- Sn4SSe5Te2 (P3m1, No. 156), +3% biaxial strain in the (0001) plane, other dimensions held: PBE+D3 average DOS within approximately ±0.4 eV of the Fermi level 0.283 states/eV per atom, mean in-plane normal stress in the tension-positive convention 2.838 GPa
- HfWO4 (Pc, No. 7), +1% uniaxial strain along [001]: r²SCAN average DOS within approximately ±0.4 eV of the Fermi level 0.325 states/eV per atom
- In (indium metal) (Cmme, No. 67), at 1 GPa: PBE average DOS within approximately ±0.4 eV of the Fermi level 0.470 states/eV per atom, enthalpy difference with respect to the Pm-3m structure -112.3 meV atom⁻¹
- V3Ti2Ge3 (P63/mcm, No. 193), on the lattice of Hf3Ti2Ge3: revTPSS average DOS within approximately ±0.4 eV of the Fermi level 0.871 states/eV per atom, electron spin polarization in an energy window around EF 11.55 %, maximum local spin moment 1.068 μB